Calculated properties

- PbGe₂SeTe₂ [P3m1, trigonal]: r²SCAN harmonic mean of the directional hole effective masses 0.251 m0
- BST 50/50 [Amm2, orthorhombic], on the lattice of BaCaTi2O6: r²SCAN (remark: doubtful) harmonic mean of the directional hole effective masses 1.204 m0
- titanium orthosilicate [P3̄m1, trigonal], at 2 GPa: PBE harmonic mean of the directional hole effective masses 1.149 m0
- Cu₂Al₂Se₃Te [C2, monoclinic], +1.6% uniaxial strain along [100], other dimensions held: PBE harmonic mean of the directional hole effective masses 0.291 m0, strain-induced change in total energy 1.722 meV atom⁻¹, uniaxial stress (tension positive) 1.509 GPa
- Mg2Zn5O7 [Cm], +2.4% biaxial strain in the (001) plane: PBEsol harmonic mean of the directional hole effective masses 0.654 m0, strain-induced change in total energy 9.291 meV atom⁻¹, mean biaxial stress (tension positive) 5.395 GPa
- Th2N2Se [I4/mmm], on the lattice of Th2N2Te: r²SCAN harmonic mean of the directional hole effective masses 0.460 m0
- Cs2SnCdI6 [P4/m], +1.5% biaxial strain in the (100) plane, other dimensions held: PBEsol harmonic mean of the directional hole effective masses 0.333 m0
- Si₂GeO₆ [C222, orthorhombic], -1% uniaxial strain along [100]: PBEsol (remark: doubtful) harmonic mean of the directional hole effective masses 2.774 m0